According to RPBE, InAl2GaPAs3 [Pm] (+1% biaxial strain in the (001) plane) (remark: doubtful) has a harmonic average of the effective mass of holes over crystal directions of 0.186 m₀.
According to PBE, Cs3FBr2 [P-6m2] (remark: doubtful) has a harmonic average of the effective mass of holes over crystal directions of 3.842 m₀.
At the r2SCAN level, SnGe$_{3}$O$_{8}$ [P2, monoclinic] (+1% strain applied along the [001] axis) (remark: doubtful) shows a harmonic average of the effective mass of holes over crystal directions of 2.049 m₀.
According to PBEsol, HfZrTi$_{2}$O$_{8}$ [Pm, monoclinic] (remark: doubtful) has a harmonic average of the effective mass of holes over crystal directions of 1.623 m₀.